[r2SCAN meta-GGA] trigonal ordered Mg0.5Zn0.5S [P3m1]: magnetic moment = 0.00 μB per atom
[r2SCAN meta-GGA] tetragonal MgAlGe [P4/nmm]: magnetic moment = 0.00 μB per atom
[r²SCAN+rVV10] triclinic (PH4)Cl·3HF [P1]: magnetic moment = 0.00 μB per atom
[r²SCAN+rVV10] rhombohedral AlTe (aluminium monotelluride) [R3m]: magnetic moment = 0.00 μB per atom